Zr4ReGa3 [I4/mcm] | PBE | charge-current spin polarization Pj (majority spin positive) 0.0 %
Ca2Pd2In [C2/c] | r²SCAN, for the best-conducting or the mean polarisation | lowest plasmon resonance energy (max-conductivity or avg. polarization) 10.30 eV
ScRa2SbO6 [Fm-3m] | r2SCAN | ρ_calc 8.23 g/cm³ | E_compound − E_competing phases -94 meV/atom | crystal binding energy relative to isolated atoms 5.51 eV atom⁻¹
AlTi2N MAX phase | PBEsol | PBEsol temperature derivative of pressure at constant volume and 300 K 3.55 MPa/K
Cd2Sr5Se7 [C2/m] | HSE06 | calculated minimum vertical gap between the valence and conduction bands 2.66 eV
TiLi2P2 [P-3m1] | PBEsol | net spin moment 0.00 Bohr magnetons per atom
Zn6Ge3Se5S7 [Cm] | an independent-particle absorption spectrum (r²SCAN, shifted to HSE06's gap) | birefringence value (Δn) at λ = 589 nm 0.049 | n at 589 nm 2.57 | calculated blueshift of the optical absorption onset from the electronic band gap 0.06 eV
WO3 (tungsten trioxide) [P31m] | r2SCAN | static εr 25.7; vs measured: WO3 (P21/c): static permittivity 300
TlPd [P63/mmc] | r2SCAN | mean atomic volume 21.6 Å³/atom
K2NH2Br [Cmm2] | r2SCAN | mean atomic volume 20.0 Å³/atom
Ni3Ga2Ge [P6/mmm] | r2SCAN | net spin moment 0.00 Bohr magnetons per atom
AgOsO2Cl2 [Amm2] | r2SCAN | energy width ΔE of the transparent range above the lowest plasmon resonance 0.66 eV | width of the hyperbolic energy window 2.04 eV | C* value in CIELAB colour space 60 | L* 73 | a* (CIE 1976 L*a*b*) 9 | b* 59